Calculated properties

F adatom on clean Ir(111), coverage 0.98 per nm²
functional: vdW-DF2
shortest adsorbate–surface F–Ir distance: 2.00 angstrom